Calculated properties

Task: estimate the rev-vdW-DF2//r2SCAN+rVV10 result for the removal of one surface atom as AlF3(g) on hydroxylated α-Al2O3(1-102), with 4.1 terminal OH and 4.1 bridging OH per nm², after adsorbing 6.6 HF per nm² (lateral cell area of 1.22 nm²) (remark: not checked against measurements; a rebuilt layer, which a real surface needn't reach; an upper bound; the starting surface has a lower form).
Answer: removal energy (at the easiest site found, with any ligands taken from the surface) 4.71 eV

Task: estimate the rev-vdW-DF2//r2SCAN+rVV10 result for the removal of one surface atom as GeCl4(g) on initially bare Ge(100), with buckled dimers (p(2×2)), after adsorbing 6.3 HCl per nm² (1.28 nm² cell) (remark: not checked against measurements; a rebuilt layer, which a real surface needn't reach; an upper bound).
Answer: removal energy (at the easiest site found, with any ligands taken from the surface) 3.28 eV

Task: estimate the r2SCAN+rVV10 result for the removal of one surface atom as NH3(g) on NbN(100) slab, initially bare, with H surface coverage of 20.6 atoms per square nanometre (lateral cell area of 0.78 nm²) (remark: not checked against measurements; a rebuilt layer, which a real surface needn't reach; an upper bound).
Answer: removal energy (at the easiest site found, with any ligands taken from the surface) 1.13 eV

Q: What does HSE06//r2SCAN+rVV10 give for the removal of one surface atom as WO2Cl2(g) on initially bare monoclinic WO3(001), after adsorbing 2.8 HCl per nm² (1.08 nm² cell) (remark: not checked against measurements; an upper bound)?
A: The removal energy (at the easiest site found, with any ligands taken from the surface) is 2.53 eV.

Q: What does rev-vdW-DF2//r2SCAN+rVV10 give for the removal of one surface atom as RuI4(g) on initially bare Ru(10-10), after adsorbing 6.5 I per nm² (0.92 nm² cell) (remark: not checked against measurements; an upper bound; its electronic state is in doubt; r2SCAN+rVV10's magnetism here may be an artefact)?
A: The removal energy (at the easiest site found, with any ligands taken from the surface) is 10.13 eV.

Q: What does rev-vdW-DF2//r2SCAN+rVV10 give for the removal of one surface atom as Ag(g) on initially clean Ag(100) after adsorption of 6.0 O atoms per nm² (lateral cell area of 1.33 nm²) (remark: not checked against measurements; an upper bound)?
A: The removal energy (at the easiest site found, with any ligands taken from the surface) is 2.86 eV.

Q: What does HSE06//r2SCAN+rVV10 give for the removal of one surface atom as SiF4(g) on rearranged F,NH-containing a-Si3N4 surface after adsorption of 6.9 HF molecules per nm² (lateral cell area of 1.16 nm²) (remark: not checked against measurements; a rebuilt layer, which a real surface needn't reach; an upper bound; one patch of a glass that a learned potential made)?
A: The removal energy (at the easiest site found, with any ligands taken from the surface) is 3.32 eV.

Task: estimate the RPBE//r2SCAN+rVV10 result for the removal of one surface atom as AlF3(g) on AlN(0001) with a 3:4 F:top-layer Al ratio, after substitution of 1.0 N nm⁻² by 3 F apiece (lateral cell area of 1.00 nm²) (remark: not checked against measurements; a rebuilt layer, which a real surface needn't reach; an upper bound; the polar slab has an unscreened field).
Answer: removal energy (at the easiest site found, with any ligands taken from the surface) 3.45 eV

Task: estimate the HSE06//r2SCAN+rVV10 result for the removal of one surface atom as CO2(g) on diamond(100)-(2×1), with one H on each dimer atom, after adsorbing 2.0 O per nm² (lateral cell area of 1.01 nm²) (remark: not checked against measurements; a rebuilt layer, which a real surface needn't reach; an upper bound).
Answer: removal energy (at the easiest site found, with any ligands taken from the surface) 2.23 eV

Q: What does HSE06//r2SCAN+rVV10 give for the removal of one surface atom as NH3(g) on GaN(0001) with 75% of the surface Ga atoms terminated by OH and 25% by H2O, after adsorption of 7.6 HCl/nm² (lateral cell area of 1.05 nm²) (remark: not checked against measurements; a rebuilt layer, which a real surface needn't reach; an upper bound; the polar slab has an unscreened field; the starting surface has a lower form)?
A: The removal energy (at the easiest site found, with any ligands taken from the surface) is 1.61 eV.

Task: estimate the rev-vdW-DF2//r2SCAN+rVV10 result for the removal of one surface atom as SiCl4(g) on clean CoSi2(111) (Si-Co-Si trilayer at the surface) after uptake of 8.2 Cl/nm² (lateral cell area of 1.10 nm²) (remark: not checked against measurements; an upper bound).
Answer: removal energy (at the easiest site found, with any ligands taken from the surface) 3.73 eV

Task: estimate the RPBE//r2SCAN+rVV10 result for the removal of one surface atom as Ir(g) on initially clean Ir(100) after adsorption of 6.8 Cl atoms per nm² (lateral cell area of 1.18 nm²) (remark: not checked against measurements; an upper bound).
Answer: removal energy (at the easiest site found, with any ligands taken from the surface) 6.80 eV